First-principles data

* Ge7Si3 [R3m], +1.6% biaxial strain in the (10-10) plane, other dimensions held: DFT-PBE (remark: doubtful: the gap is so narrow that the bands may be crossed or inverted) calculated direct band gap 0.133 eV